{"compound": "gas-phase dissociation Ni(CO)(CNMe) → Ni(CNMe) + CO", "system": "CNMe: methyl isocyanide", "method": "B2GP-PLYP-D3(BJ)//ωB97X-D3(BJ)", "remark": "not checked against measurements", "bond dissociation energy at 0 K [eV]": 2.47}
{"compound": "gas-phase dissociation iPr-amd → CH3CHNC(CH3)NCH(CH3)2 + CH3", "system": "parent molecule: the neutral radical of the N,N'-diisopropylacetamidinato ligand", "method": "r²SCAN-D4//ωB97X-D3(BJ)", "remark": "not checked against measurements", "bond dissociation energy at 0 K [eV]": 1.07}
{"compound": "dissociation of InClI into InI and Cl in the gas phase", "method": "ωB97M-V//ωB97X-D3(BJ)", "remark": "not checked against measurements", "bond dissociation energy at 0 K [eV]": 2.05}
{"compound": "gas-phase dissociation AlMe(NMe3) → Al(NMe3) + CH3", "method": "r²SCAN-D4//ωB97X-D3(BJ)", "remark": "not checked against measurements", "bond dissociation energy at 0 K [eV]": 2.71}
{"compound": "dissociation of WH₂F into WH₂ and F in the gas phase", "method": "CCSD(T)//ωB97X-D3(BJ)", "remark": "not checked against measurements", "bond dissociation energy at 0 K [eV]": 5.79}
{"compound": "cleavage of the SiCl₂–SH bond in gas-phase SiCl₂(SH)", "method": "PBE0-D3(BJ)//ωB97X-D3(BJ)", "remark": "not checked against measurements", "bond dissociation energy at 0 K [eV]": 2.19}
{"compound": "dissociation of N₂H₂ into N₂H and H in the gas phase", "system": "parent molecule: diazene", "method": "r²SCAN-D4//ωB97X-D3(BJ)", "remark": "not checked against measurements", "bond dissociation energy at 0 K [eV]": 2.43}
{"compound": "cleavage of the MnI(CO)₄–CO bond in gas-phase MnI(CO)₅", "method": "PBE0-D3(BJ)//ωB97X-D3(BJ)", "remark": "not checked against measurements", "bond dissociation energy at 0 K [eV]": 1.36}
{"compound": "cleavage of the CO–CH₃ bond in gas-phase CH₃CO", "system": "parent molecule: acetyl radical", "method": "r²SCAN-D4//ωB97X-D3(BJ)", "remark": "not checked against measurements", "bond dissociation energy at 0 K [eV]": 0.66}
{"compound": "gas-phase dissociation SiH2=NH → SiH2 + NH", "system": "parent molecule: silanimine", "method": "PBE0-D3(BJ)//ωB97X-D3(BJ)", "remark": "not checked against measurements", "bond dissociation energy at 0 K [eV]": 4.58}
{"compound": "the gas-phase dissociation Sn(OH)(OiPr) → Sn(OiPr) + OH", "method": "CCSD(T)//ωB97X-D3(BJ)", "remark": "not checked against measurements", "bond dissociation energy at 0 K [eV]": 4.14}
{"compound": "the gas-phase dissociation SiH2Cl → SiH2 + Cl", "method": "CCSD(T)//ωB97X-D3(BJ)", "remark": "not checked against measurements", "bond dissociation energy at 0 K [eV]": 3.63}
{"compound": "dissociation of SbOBr₂ into SbBr₂ and O in the gas phase", "method": "PBE0-D3(BJ)//ωB97X-D3(BJ)", "remark": "not checked against measurements", "bond dissociation energy at 0 K [eV]": 2.90}
{"compound": "gas-phase dissociation MoCp2(OMe) → MoCp2 + OCH3", "method": "r²SCAN-D4//ωB97X-D3(BJ)", "remark": "not checked against measurements", "bond dissociation energy at 0 K [eV]": 2.66}
{"compound": "gas-phase dissociation SrMe → Sr + CH3", "method": "PBE0-D3(BJ)//ωB97X-D3(BJ)", "remark": "not checked against measurements", "bond dissociation energy at 0 K [eV]": 1.52}
{"compound": "gas-phase dissociation Zn(NMe2) → Zn + NMe2", "method": "r²SCAN-D4//ωB97X-D3(BJ)", "remark": "not checked against measurements", "bond dissociation energy at 0 K [eV]": 0.43}
{"compound": "the gas-phase dissociation Si(vinyl)F3 → Si(vinyl)F2 + F", "method": "r²SCAN-D4//ωB97X-D3(BJ)", "remark": "not checked against measurements", "bond dissociation energy at 0 K [eV]": 6.84}
{"compound": "homolytic cleavage of the Ba–O bond in gaseous BaO", "method": "r²SCAN-D4//ωB97X-D3(BJ)", "remark": "not checked against measurements", "bond dissociation energy at 0 K [eV]": 6.21}
{"compound": "gas-phase dissociation SiH3(SMe) → SiH2(SMe) + H", "method": "CCSD(T)//ωB97X-D3(BJ)", "remark": "not checked against measurements", "bond dissociation energy at 0 K [eV]": 3.80}
{"compound": "gas-phase dissociation GeH(NMe2)2 → GeH(NMe2) + NMe2", "method": "PBE0-D3(BJ)//ωB97X-D3(BJ)", "remark": "not checked against measurements", "bond dissociation energy at 0 K [eV]": 1.28}
{"compound": "cleavage of the ScH₂–NH₂ bond in gas-phase ScH₂(NH₂)", "method": "r²SCAN-D4//ωB97X-D3(BJ)", "remark": "not checked against measurements", "bond dissociation energy at 0 K [eV]": 4.25}
{"compound": "gas-phase reaction (AlBr₃)2 → 2 AlBr₃", "method": "ωB97M-V//ωB97X-D3(BJ)", "remark": "not checked against measurements", "bond dissociation energy at 0 K [eV]": 1.23}
{"compound": "cleavage of the Rh(NH₂)–NH₂ bond in gas-phase Rh(NH₂)₂", "method": "r²SCAN-D4//ωB97X-D3(BJ)", "remark": "not checked against measurements", "bond dissociation energy at 0 K [eV]": 2.90}
{"compound": "the gas-phase dissociation NiBr2 → NiBr + Br", "method": "B2GP-PLYP-D3(BJ)//ωB97X-D3(BJ)", "remark": "not checked against measurements", "bond dissociation energy at 0 K [eV]": 2.63}